Computed values

r2SCAN+rVV10 predicts that the band of the rock of CH3 bonded to Al (the highest in wavenumber of 3 such; one mode per cell) at the reacting site after the step Si-H* + AlMe3 → Si-AlMe2* + CH4 on H-terminated Si(100)-(2×1) (one H per dimer atom) (1.2 nm² cell) (remark: the product may have lower forms) has a vibrational frequency in the harmonic approximation of 729 cm-1 and a harmonic wavenumber with deuterium substituted for hydrogen of 605 cm-1.
DFT-r2SCAN gives the Mg(Si)–N(O) pair in alpha-quartz silica [P3221, #154] (charge +1, C1 symmetry, local vibrational mode: the only one, mainly a stretch of O-N) (remark: its lab check passed, but had no case like this) a vibrational frequency in the harmonic approximation of 1448 cm-1, a harmonic frequency ω with nitrogen-15 substituted for the defect's nitrogen-14 atom of 1421 cm-1 and a harmonic wavenumber after ¹⁶O → ¹⁸O isotopic substitution of one oxygen atom 1.26 Å from the defect's nitrogen of 1413 cm-1.